Calculated properties

Within r²SCAN, (0001) cleavage through a layer of substitutional Nb on Ru sites in Ru (space group P6₃/mmc, no. 194) (Nb areal density 3.95 nm⁻², i.e. 1 per 4 in-plane primitive cells, uncharged cell, interlayer spacing 2.13 Å at the cut) is found to have a rigid separation energy (at a rigid opening of 0.25 Å) of 0.447 J/m², a rigid separation energy (at a rigid opening of 0.45 Å) of 1.142 J/m², a rigid separation energy (at a rigid opening of 0.55 Å) of 1.519 J/m², a rigid separation energy (at a rigid opening of 0.65 Å) of 1.897 J/m², a rigid separation energy (at a rigid opening of 0.9 Å) of 2.793 J/m² and a rigid separation energy (at a rigid opening of 1.4 Å) of 4.179 J/m².
Within r2SCAN with semicore states, an In atom (bonded to 5 O at 2.02 to 2.27 Å) in non-crystalline In-Ga oxide of metal composition In:Ga = 3:1 (pristine, quenched model 6) (remark: such values missed their lab check, which had only other elements; a learned potential made the glass) is found to have a quadrupole coupling C_Q of ¹¹⁵In of -300 MHz.